- CeAu2Cd (Fm-3m, cubic): LDA (remark: doubtful: it includes the strain energy of another functional's geometry) heat of formation -0.51 eV per atom
- CoPd<sub>3</sub> (P4/mmm), ε<sub>biax</sub> = +2% in the (001) plane, all other strains zero: PBEsol (remark: doubtful) strain energy per atom 14.04 meV per atom
- TaS (R-3m): HSE06 computed band gap 0.00 eV
- B<sub>3</sub>AlN<sub>3</sub>As (Pm): MACE-MPA-0 (machine-learned potential) (remark: doubtful: it relaxed to a cell whose proportions differ from the given one's by over 8%) G<sub>H</sub> 49.59 GPa, aggregate Young's modulus Y (VRH) 130.4 GPa, highest zone-center phonon frequency of the computed cell 918.9 cm^-1, Poisson's ratio (Voigt–Reuss–Hill average) 0.315, longitudinal wave speed c<sub>L</sub> in a polycrystal 7.345 km s⁻¹, polycrystalline shear wave velocity 3.816 km s⁻¹
- pyrite-type MgSe<sub>2</sub>: r²SCAN V/N 22.5 Å³/atom
- Cu<sub>2</sub>HgSiSeS<sub>2</sub>Te (Cm), under uniaxial strain of -1% in the [100] direction: HSE06 V/N 22.4 Å³/atom
- CuAg<sub>2</sub>In (I4/mmm): HISS softest optical mode frequency at q = 0 (negative if unstable) 82.75 cm^-1
- Sr3Ga2O6 (I4/mmm): LDA computed band gap 1.39 eV
- YPtAl (P-62m): WC computed band gap 0.00 eV
- Ti<sub>2</sub>InC (P6<sub>3</sub>/mmc), (10-10) biaxial strain, ε = +1.2%: rev-vdW-DF2 near-Fermi-level density of states (DOS, window half-width ≈ 0.2 eV) 0.327 states/eV per atom
- MgAuCuGa (F-43m): HSE06 computed band gap 0.00 eV
- ordered Cd<sub>0.2</sub>Hg<sub>0.8</sub>Te (R3m): PET-MAD-S 1.6 (machine-learned potential) c<sub>44</sub> 7.12 GPa, Poisson's ratio (Voigt–Reuss–Hill average) 0.394, longitudinal wave speed c<sub>L</sub> in a polycrystal 2.607 km s⁻¹, polycrystalline shear wave velocity 1.091 km s⁻¹, θ<sub>D</sub> from elastic constants 111.8 K
- B2 CoAl (Pm-3m), (111) biaxial strain, ε = +1%: HSE06 computed band gap 0.00 eV [experiment: unstrained CoAl (Pm-3m): band gap 0 eV (metallic, no gap)]
- Sn2Bi2Te5 (P-3m1): rVV10 heat of formation -0.27 eV per atom
- BaRh<sub>3</sub>Al<sub>2</sub> (P6/mmm), lattice fixed to that of BaRh<sub>3</sub>Sn<sub>2</sub>: r2SCAN+SOC (remark: doubtful: the k-mesh, or the interpolation on it, may be too coarse) near-Fermi-level density of states (DOS, window half-width ≈ 0.2 eV) 0.527 states/eV per atom
- ZnAlCl<sub>4</sub> (P-1): rVV10 bulk modulus B<sub>0</sub> 11 GPa
- 1T-HfSe<sub>2</sub>, (0001) biaxial strain, ε = +0.75%: r2SCAN+D3(BJ) strain energy per atom 1.216 meV per atom, average in-plane stress (tensile positive) 1.092 GPa
- La<sub>4</sub>O<sub>4</sub>TeS (Cmmm): r²SCAN computed minimum direct band gap 2.855 eV
- RbYIn<sub>2</sub>F<sub>6</sub> (R3), at p = 3 GPa: TASK computed minimum direct band gap 4.999 eV
- AlBAs<sub>2</sub> (R3m), at p = 10 GPa: r²SCAN (remark: without LO-TO splitting) top zone-centre optical mode 714 cm^-1
- In<sub>2</sub>SiSTe<sub>2</sub> (Fmm2): PBEsol (remark: doubtful) cell parameter a 5.724 Å, lattice parameter b 5.871 Å, unit-cell parameter c 19.31 Å, average nearest-neighbor distance for silicon atoms 2.206 Å
- CsRbHgGeSe<sub>4</sub> (I222): LDA V/N 29.0 Å³/atom
- MgAgSb (P6<sub>3</sub>mc): PBEsol (remark: without LO-TO splitting) top zone-centre optical mode 199 cm^-1
- SrLaAgSeTe2 (Cmcm): r2SCAN+SOC heat of formation -1.60 eV per atom
- Mg<sub>6</sub>SSe<sub>2</sub>Te<sub>3</sub> (Pm), (100) biaxial strain, ε = -1.2%: rVV10 computed band gap 1.74 eV
- Nb<sub>3</sub>B<sub>4</sub> (Immm): MS2 near-Fermi-level density of states (DOS, window half-width ≈ 0.2 eV) 0.301 states/eV per atom
- CuAl<sub>4</sub> (P-6m2): HSEsol computed band gap 0.00 eV
- Ta<sub>3</sub>Tl (P4/mmm): PBEsol V/N 18.6 Å³/atom
- Sr<sub>2</sub>Fe<sub>2</sub>OS<sub>2</sub>H<sub>2</sub> (I4/mmm), lattice fixed to that of Sr<sub>2</sub>Fe<sub>2</sub>OS<sub>2</sub>F<sub>2</sub>: PBEsol computed band gap 0.00 eV
- RuTiCN (Amm2): HSE06 V/N 9.7 Å³/atom
- CdSiN<sub>2</sub> (I-42d), at p = 15 GPa: WC computed minimum direct band gap 2.624 eV
- RbC (P-62m), lattice fixed to that of CsC: HSE06 computed band gap 4.56 eV